GaAl2P3 [P3m1, No. 156], neutral vacancy on the P sublattice (V_P) (next to 4 Al), pure-element reservoirs, 24-atom supercell / PBEsol+D3 (remark: doubtful: it includes the strain energy of another functional's geometry) / defect formation enthalpy ΔHf: 3.99 eV
La9ScSn2 [P4/mmm, No. 123], neutral vacancy on the La sublattice (V_La) (site 3 of 4), pure-element reservoirs, 24-atom supercell / DFT (r2SCAN) / defect formation enthalpy ΔHf: 1.02 eV
MgZnSiO4 [P2/m, No. 10] / DFT (PBEsol) / polycrystalline shear modulus in the Voigt-Reuss-Hill approximation: 90.30 GPa / Young's modulus E in the Hill approximation: 224.8 GPa / highest Γ-point phonon frequency of the simulation cell: 816.7 cm-1 / polycrystalline Poisson's ratio ν (Hill average): 0.245 / polycrystalline longitudinal sound velocity: 7.474 km s⁻¹ / polycrystalline transverse sound velocity: 4.345 km s⁻¹
YRu2 [P63/mmc], (10-10) surface, 4.5 Å film / MS1 / electron work function: 2.97 eV
D022 vanadium trialuminide, Ag incorporated on the vanadium sublattice (Ag_V), site fraction 1/9 / PET-OMAD-S (machine-learned potential) / substitutional energy: 1.48 eV
MgV2P2O10 [C2/m, No. 12], neutral P self-interstitial (P_i), periodic cell with 30 atoms / vdW-DF-cx / computed largest energy gap near the Fermi level: 1.141 eV / computed gap between the highest occupied and lowest unoccupied levels: 0.000 eV
Y2ScIn3Se6 [C2/m], Gd substituting for Y, 1 in 6 / DFT (r2SCAN) / net μ_spin per cell: 7 μB / max. atomic spin moment ms: 7.018 μB
Ti2V2Mn [I4/mmm], (110) surface, 8.5 Å film / optB86b-vdW / average DOS within approximately ±0.2 eV of the Fermi level: 1.533 states/eV per atom
AcLa2O4I [P4/mmm, No. 123] / hybrid DFT (HSE06) / mean atomic volume: 21.8 Å3/atom
LaPt4CuAlGa [P2/m] / OFR2 (remark: doubtful: it includes the strain energy of another functional's geometry) / formation energy per atom: -0.82 eV per atom
Ta3WAs4 [Cc, No. 9] / vdW-DF2 / computed band gap: 0.00 eV
(001) Hf2Sb surface [I4/mmm, No. 139], 14.2 Å thin film / hybrid DFT (HSE06) / average DOS within approximately ±0.2 eV of the Fermi level: 0.887 states/eV per atom